DFT results

Compound & Space group & Case & Functional & Remark & Result & lab value \\
\hline
monoclinic Fe2CoNiB4 & Pm & - & DFT-PBE & - & cell volume per atom 8 A^3/atom & - \\
FeRuCo6Si8 & R3 & - & DFT-PBE & - & magnetic moment 0.1 μ_B/atom & - \\
ReSSe & P63mc & - & DFT (LDA) & - & mean density of states in a window of roughly ±0.2 eV centred on E_F 0.687 states/eV per atom & - \\
cubic NiPdRh4S8 & F-43m & +2.4% biaxial strain parallel to (001), zero out-of-plane strain & PET-OMat-S (machine-learned potential) & - & total energy per atom referenced to zero strain 14.41 meV atom⁻¹; average in-plane stress (σ_xx + σ_yy)/2 (tensile > 0) 5.427 GPa & - \\
orthorhombic Cs2HgS2 & Pbam & +2.4% biaxial strain parallel to (010) & DFT-PBEsol & - & electron band mass 0.52 mₑ & - \\
pseudocubic CdIn2Se4 & - & under +4.5% shear between [110] and [001] & DFT-PBEsol & - & computed bandgap 0.8 eV & unstrained CdIn2Se4 (α, P-42m): band gap = 1.61 eV (83 K, indirect, photoconductivity) \\
GaAl & R-3m & -3% biaxial strain in the (10-10) plane & DFT-PBE & doubtful & c-axis lattice parameter 13.39 Å & - \\
WSeS & P-3m1 & - & GFN1-xTB (tight binding) & - & cell volume per atom 18 A^3/atom & - \\